PET-OMat-S (machine-learned potential) run on orthorhombic Ti3MoN2 (space group Imm2) finished: formation energy = -1.10 eV per atom